{"compound": "Ru2Ti2Si", "space_group": "R-3m", "method": "r²SCAN", "net magnetic moment μ [μB per atom]": 0.00}
{"compound": "HfMo2Mn", "space_group": "R-3m", "method": "r²SCAN", "net magnetic moment μ [μB per atom]": 0.00}
{"compound": "CrNbRuSe6", "space_group": "P1", "method": "r²SCAN+rVV10", "remark": "the magnetic order is undecided", "net magnetic moment μ [μB per atom]": 0.01}
{"compound": "MoSbS4", "space_group": "P3", "method": "r²SCAN+rVV10", "net magnetic moment μ [μB per atom]": 0.00}
{"compound": "ZnRb5GeBr3", "space_group": "P21/m", "method": "r²SCAN", "net magnetic moment μ [μB per atom]": 0.00}
{"compound": "TiPtYTe5", "space_group": "P21/m", "method": "r²SCAN+rVV10", "net magnetic moment μ [μB per atom]": 0.00}
{"compound": "MoGaCuO5", "space_group": "C2/m", "method": "r²SCAN", "net magnetic moment μ [μB per atom]": 0.00}
{"compound": "Mg2Gd2O5", "space_group": "R-3m", "method": "r²SCAN", "net magnetic moment μ [μB per atom]": 0.00}
{"compound": "rock salt barium selenide", "space_group": "Fm-3m", "method": "r²SCAN+rVV10", "net magnetic moment μ [μB per atom]": 0.00}
{"compound": "FeCoSr4N4", "space_group": "Pnma", "method": "r²SCAN", "net magnetic moment μ [μB per atom]": 0.00}
{"compound": "AsF6B", "space_group": "P21/c", "method": "r²SCAN", "net magnetic moment μ [μB per atom]": 0.00}
{"compound": "silver antimonate (AgSbO3)", "space_group": "Pn-3", "method": "r²SCAN", "net magnetic moment μ [μB per atom]": 0.00}
{"compound": "Au3Mn2Si", "space_group": "P63/mmc", "method": "r²SCAN", "net magnetic moment μ [μB per atom]": 0.00}
{"compound": "Al2MoSe4", "space_group": "C2/c", "method": "r²SCAN+rVV10", "net magnetic moment μ [μB per atom]": 0.00}
{"compound": "Sn2VO3", "space_group": "P-1", "method": "r²SCAN+U+rVV10", "remark": "the magnetic order is undecided", "net magnetic moment μ [μB per atom]": 0.00}
{"compound": "CaBe(CO3)2", "space_group": "C2221", "method": "r²SCAN", "net magnetic moment μ [μB per atom]": 0.00}
{"compound": "Ni3HgO4", "space_group": "P63/mmc", "method": "r²SCAN+U", "net magnetic moment μ [μB per atom]": 0.00}
{"compound": "CsK2LiGe3Si", "space_group": "Pnma", "method": "r²SCAN", "net magnetic moment μ [μB per atom]": 0.00}
{"compound": "GaFeZn6O9", "space_group": "P63/mmc", "method": "r²SCAN+U", "net magnetic moment μ [μB per atom]": 0.00}
{"compound": "Nb2V5Cu3", "space_group": "P-3m1", "method": "r²SCAN", "net magnetic moment μ [μB per atom]": 0.02}
{"compound": "CrRuP", "space_group": "Pnma", "method": "r²SCAN", "net magnetic moment μ [μB per atom]": 0.00}
{"compound": "CaMg3Nb5", "space_group": "P4mm", "method": "r²SCAN", "net magnetic moment μ [μB per atom]": 0.00}
{"compound": "TiBiO3", "space_group": "Ima2", "method": "r²SCAN+U+rVV10", "net magnetic moment μ [μB per atom]": 0.00}
{"compound": "InWN3", "space_group": "P1", "method": "r²SCAN", "net magnetic moment μ [μB per atom]": 0.00}
{"compound": "Fe3Sc2Si3", "space_group": "P4/nmm", "method": "r²SCAN", "net magnetic moment μ [μB per atom]": 0.00}
{"compound": "AlGaO3", "space_group": "R3c", "method": "r²SCAN", "net magnetic moment μ [μB per atom]": 0.00}
{"compound": "BiCu2O6P", "space_group": "Pnma", "method": "r²SCAN+U", "net magnetic moment μ [μB per atom]": 0.00}
{"compound": "VMo2MnB8", "space_group": "R3m", "method": "r²SCAN", "net magnetic moment μ [μB per atom]": 0.17}
{"compound": "defect chalcopyrite ZnGa2Se4", "space_group": "I-4", "method": "r²SCAN+rVV10", "net magnetic moment μ [μB per atom]": 0.00}
{"compound": "Sn3Hf5Ba", "space_group": "P4/mmm", "method": "r²SCAN", "remark": "the magnetic order is undecided", "net magnetic moment μ [μB per atom]": 0.11}
{"compound": "AlSi3", "space_group": "I-42d", "method": "r²SCAN", "net magnetic moment μ [μB per atom]": 0.00}
{"compound": "SnPbPo2", "space_group": "R-3m", "method": "r²SCAN+rVV10", "net magnetic moment μ [μB per atom]": 0.00}